Computed values

formula, space group, theory, electron effective mass [m_0]
GaInSc2O6, Cm, DFT (LDA), 0.41
TaLi2PO6, R3, PW91, 1.33